crystal  symmetry  observed  theory  result
Ag2O  I41/amd  Ag2O (Pn-3m): density 7.1 g/cm³ (293 to 298 K)  r2SCAN  ρ$_{calc}$ 8.52 g cm⁻³; decomposition energy ΔE$_d$ (compound minus competing phases) 33 meV atom⁻¹; electronic density of states at the Fermi level N(E$_F$) 0.33 per eV per atom
Ga$_2$GeTe  I$\bar{4}$2d  -  r2SCAN  ρ$_{calc}$ 5.32 g cm⁻³; decomposition energy ΔE$_d$ (compound minus competing phases) -19 meV atom⁻¹; cohesion energy 3.20 eV/atom
CdZnGe$_2$O$_6$  R3  -  r2SCAN  ρ$_{calc}$ 6.56 g cm⁻³; decomposition energy ΔE$_d$ (compound minus competing phases) 29 meV atom⁻¹; cohesion energy 4.42 eV/atom
cubic antiperovskite K$_3$OI  -  -  r²SCAN+rVV10  ρ$_{calc}$ 2.99 g cm⁻³; decomposition energy ΔE$_d$ (compound minus competing phases) -4 meV atom⁻¹; cohesion energy 2.85 eV/atom
SrBeAsH  P4/nmm  -  r2SCAN  ρ$_{calc}$ 4.21 g cm⁻³; decomposition energy ΔE$_d$ (compound minus competing phases) 100 meV atom⁻¹
NaTcO$_4$ (sodium technetate(VII))  Fd$\bar{3}$m  -  r2SCAN  ρ$_{calc}$ 3.10 g cm⁻³; cohesion energy 4.84 eV/atom
Mg$_3$Al$_2$C$_2$  R$\bar{3}$m  -  r2SCAN  ρ$_{calc}$ 2.35 g cm⁻³; cohesion energy 3.98 eV/atom; electronic density of states at the Fermi level N(E$_F$) 0.154 per eV per atom
Mn$_3$NbO$_6$  P1  -  r²SCAN+rVV10  ρ$_{calc}$ 5.36 g cm⁻³; cohesion energy 5.78 eV/atom
MoH$_2$ (molybdenum dihydride)  P6$_3$mc  -  r2SCAN  ρ$_{calc}$ 7.83 g cm⁻³; decomposition energy ΔE$_d$ (compound minus competing phases) 65 meV atom⁻¹; cohesion energy 3.37 eV/atom; electronic density of states at the Fermi level N(E$_F$) 0.27 per eV per atom
Li$_4$H$_3$F  P$\bar{6}$m2  -  PBEsol  ρ$_{calc}$ 1.11 g cm⁻³
Li$_2$NiF$_6$  P$\bar{3}$1m  -  r²SCAN+U  ρ$_{calc}$ 3.66 g cm⁻³; decomposition energy ΔE$_d$ (compound minus competing phases) 46 meV atom⁻¹
LaRuSi$_2$  Cmcm  -  r2SCAN  ρ$_{calc}$ 6.33 g cm⁻³; cohesion energy 5.64 eV/atom; electronic density of states at the Fermi level N(E$_F$) 0.679 per eV per atom